Calculated properties

Pb₅Zr₂Ti₃O₁₅ (Pmm2, no. 25), Va_Ti defect, 2h position, fractional coordinates 0.5, 0.31, 0.45
functional: r2SCAN with HSE06 band edges
no. of unpaired electrons for defect charge +1: 1
no. of unpaired electrons for defect charge 0: 2
no. of unpaired electrons for defect charge -4: 0.00

K₃Na₂SnP₃ (Cmce, no. 64), Va_K defect, 16g site at (0.17, 0.23, 0.82)
functional: r2SCAN+rVV10 with HSE06 band edges
remark: further charges may be stable
no. of unpaired electrons for defect charge 0: 1
no. of unpaired electrons for defect charge -1: 0.00

Ca₅(BO₃)₃F (Cm, no. 8), O_F defect
functional: r2SCAN with HSE06 band edges
remark: further charges may be stable
no. of unpaired electrons for defect charge 0: 1
no. of unpaired electrons for defect charge -1: 0.00

SiO2 (Cc), B on Si's site, site 4a at 0 0.13 0
functional: r2SCAN with HSE06 band edges
remark: further charges may be stable
no. of unpaired electrons for defect charge 0: 1
no. of unpaired electrons for defect charge -1: 0.00

Al₂GeSe (I4̄2d, no. 122), Ge_Al defect
functional: r2SCAN with HSE06 band edges
no. of unpaired electrons for defect charge +1: 0.00
no. of unpaired electrons for defect charge 0: 1
no. of unpaired electrons for defect charge -1: 0.00

Cd2SeS (P-4m2), interstitial S
functional: r2SCAN+rVV10 with HSE06 band edges
no. of unpaired electrons for defect charge +1: 1
no. of unpaired electrons for defect charge 0: 0.00

K₆Si₂O₇ (P2₁/c, no. 14), N_O defect, Wyckoff site 2a, x = 0, y = 0, z = 0
functional: r2SCAN with HSE06 band edges
no. of unpaired electrons for defect charge +1: 2
no. of unpaired electrons for defect charge 0: 1
no. of unpaired electrons for defect charge -1: 0.00

3C-SiC (F4̄3m, no. 216), Na_Si defect
functional: r2SCAN with HSE06 band edges
remark: further charges may be stable
no. of unpaired electrons for defect charge 0: 3
no. of unpaired electrons for defect charge -1: 2
no. of unpaired electrons for defect charge -2: 1